HSE06 hybrid DFT predicts that S on N's site next to Zr on Al's site in wurtzite AlN (P63mc) (charge -1, spin 1/2, about C1 symmetry, nucleus: Al with 3 N at 1.85 to 1.87 Å and 1 S at 2.18 Å, 3.76 Å from the atom with the most spin) (remark: the ground state is unsure; the isotropic part lacks core polarization) has an a_iso(²⁷Al) of 33.7 MHz and a ²⁷Al anisotropic hyperfine constant b (A∥ = a + 2b) of 2.45 MHz.
r2SCAN meta-GGA predicts that a Zn atom (bonded to 4 O; 3.37 Å from the defect) at an O vacancy holding one H (charge +1; as H on metal; the missing O was bonded to 2 Ga and 2 Zn; nearest metals Zn at 1.7 Å, Ga at 1.9 Å, Ga at 2.3 Å, Zn at 2.4 Å and Ga at 3.4 Å) in amorphous oxide with a metal composition of In:Ga:Zn = 1:3:2 (remark: not checked against measurements; a learned potential made the glass; without the cell's charged background, about 0.2 eV higher per unit of positive charge; with the core hole its sign may differ) has an initial-state Zn 1s core-level binding energy shift relative to the Zn average in the defect-free film of 0.19 eV and a defect-induced initial-state shift in the Zn 1s binding energy of the same atom of 0.01 eV.